Computed values

ScTe₄ in P4/mcc, No. 124 was studied in r²SCAN+rVV10, where its net magnetic moment μ equals 0.00 μB/atom.
Within hybrid DFT (HSE06), LSO in C2/c, No. 15 is found to have a ΔHf of -3.46 eV per atom.
Within r²SCAN+rVV10, InTe₂Se in P2₁/m, No. 11 is found to have a ΔHf of -0.29 eV per atom.
the Ba₂ZnSi₂O₇ (010) surface in C2/c, No. 15 was studied in r²SCAN+rVV10, where its E_vac − E_VBM (semilocal DFT) equals 3.94 eV and its electron affinity (semilocal DFT) equals -0.81 eV.
The (110) surface of Heusler Co2ZrSn in Fm-3m was studied in DFT (r2SCAN), where its work function Φ equals 4.12 eV.
Within RPBE, TaW₃ in Immm, No. 71 (remark: +0.27 eV and +0.12 eV on other faces) is found to have a difference in energy of adsorption (N minus O) at the GGA-RPBE level of 0.00 eV.
CaZn₂P₂ in P3̄m1, No. 164 was studied in hybrid DFT (HSE06), where its calculated lowest direct bandgap equals 1.94 eV.
Within r²SCAN+rVV10, Ag8Cd3ZrGe4Te12Se4 in Cm is found to have a density of 5.86 g/cm³, an energy above the convex hull of competing phases of 104 meV/atom, a cohesive energy of 3.09 eV per atom and a DOS at the Fermi level of 0.20 per eV per atom.
CdBe₂Se₃ in Cmc2₁, No. 36 was studied in hybrid DFT (HSE06), where its net magnetic moment μ equals 0.00 μB/atom.
Hf₆Fe₅Ir in Cmmm, No. 65 was studied in DFT (r2SCAN), where its net magnetic moment μ equals 0.00 μB/atom.
La₅AlSi₂O₁₃ in Pm, No. 6 was studied in DFT (r2SCAN), where its density equals 5.49 g/cm³, its energy above the convex hull of competing phases equals 5 meV/atom and its cohesive energy equals 6.91 eV per atom.
Within hybrid DFT (HSE06), Ba₂MnRuO₆ in R3̄m, No. 166 is found to have a calculated energy gap of 1.67 eV.
Al₂GeO₅ in Cmcm, No. 63 was studied in DFT (r2SCAN), where its density equals 4.35 g/cm³, its energy above the convex hull of competing phases equals 58 meV/atom and its cohesive energy equals 5.86 eV per atom.
Mg₃Te₂Se in Cc, No. 9 was studied in HSEsol, where its net magnetic moment μ equals 0.00 μB/atom.
The (010) surface of Cu3TaTe2Se2 in Cmm2 was studied in r²SCAN+rVV10, where its E_vac − E_VBM (semilocal DFT) equals 4.53 eV and its electron affinity (semilocal DFT) equals 3.26 eV.
Within DFT (r2SCAN), the (10-13) surface of Ti9O2N4 in P-3c1 is found to have a work function Φ of 3.19 eV.
The (001) surface of CaHf3N4 in I4/mmm was studied in r²SCAN+rVV10, where its γ_surf equals 1.68 J/m2.
Within DFT (r2SCAN), the (501) surface of Cr4Re in I4/m is found to have a work function Φ of 4.11 eV.
Within DFT (r2SCAN), the (100) surface of AgCdSb in F-43m is found to have a work function Φ of 4.65 eV.
Within r²SCAN+rVV10, cubic lanthanum titanium trioxide is found to have a net magnetic moment μ of 0.00 μB/atom. Experiment gives LaTiO3 (phase not stated) a saturation moment per atom of 0.0014 μB (polycrystal, 4.2 K, weak ferromagnet, approximate value).
the Ru₁₆SnSi₁₅ (111) surface in Fm3̄m, No. 225 was studied in DFT (r2SCAN), where its γ_surf equals 1.90 J/m2.
RbNa₂NbO₄ in I4̄2m, No. 121 was studied in DFT (r2SCAN), where its G equals 20 GPa and its elastic modulus (E) equals 51 GPa.
NaNi₂O₄ in P2/m, No. 10 was studied in r²SCAN+U, where its cell volume per atom equals 10.9 Å^3/atom.
CaV(PO4)2 in C2/m was studied in r²SCAN+U, where its ΔHf equals -2.77 eV per atom.